[B3LYP-D4/C-PCM] first intermediate in the aqueous cleavage of the Si-Si bond of SiH2(OH)-SiH3 (a cluster model of silicon) by HF2⁻ with NH4⁺, 3 further explicit waters, etchant at 1 mol/L, its parts already together, associative path; at this point: adduct: Si-Si bond distance (bond to the leaving group) = 2.353 Å, Si–F distance to the incoming group = 1.717 Å, entering group–reaction centre–leaving group bond angle = 97 deg
[B3LYP-D4/C-PCM] second intermediate in the aqueous cleavage of the Si-Si bond of SiH2-Si on an edge of a ten-atom cage cut from silicon and capped with H, as on a (100) face (a cluster model of silicon) by F⁻ with NH4⁺, 3 further explicit waters, etchant at 1 mol/L, its parts already together, associative path; at this point: with the bond broken and a new group on the center: Si-Si bond distance (bond to the leaving group) = 3.540 Å, Si–F distance to the incoming group = 1.660 Å, entering group–reaction centre–leaving group bond angle = 163 deg
[B3LYP-D4/C-PCM] second intermediate in the aqueous cleavage of the Si-Si bond of SiF-Si at a corner of a ten-atom cage cut from silicon and capped with H, as on a (111) face (a cluster model of silicon) by NH2O⁻, 3 further explicit waters, etchant at 1 mol/L, associative path; at this point: with the bond broken and a new group on the center: Si-Si bond distance (bond to the leaving group) = 4.322 Å
[B3LYP-D4/C-PCM] the first transition state in the aqueous cleavage of the Si-Si bond of Si(SiH3)(OH)2-SiH3 (a cluster model of silicon) by F⁻, 6 further explicit waters, etchant at 1 mol/L, associative path; at this point: Si-F forms: Si-Si bond distance (bond to the leaving group) = 2.380 Å, magnitude of the imaginary vibrational frequency = 130 1/cm, bond-forming Si–F distance = 2.162 Å, attack angle relative to the bond to the leaving group = 176 deg